r2SCAN+rVV10 predicts that iodine at the tellurium position in trigonal Hf2ZrSe5Te (P3m1, #156) (1 out of 4) (remark: doubtful) has an electronic DOS in a window of about ±0.4 eV centered on the Fermi energy of 0.151 states/eV per atom.